compound & space group & theory & formation energy per atom [eV per atom] \\
\hline
CaPbHf2O6 & Amm2 & PBEsol & -3.05 \\
trigonal Zr$_{2}$TaCGe$_{2}$ & P3m1, No. 156 & PBEsol & 0.13 \\